Q: What does HISS give for V_O near the amorphous-Al2O3/SnO(001) interface (7.6 Å into the SnO from interface 2, at a site bonded to 4 Sn) (remark: one site in one model; one charge is only metastable; not converged with the cell's size; the same calculation in HSE06 missed its lab check)?
A: The ε(+2/+1) − E_VBM, SnO is -0.26 eV.